Calculated properties

According to r2SCAN, TiFeIrAl intermetallic (space group F-43m, #216) (at T = 600 K) has a frequency below which heat is carried in 100 nm grains (50%) of 113 cm-1 and a frequency below which heat is carried in 100 nm grains (90%) of 302 cm-1.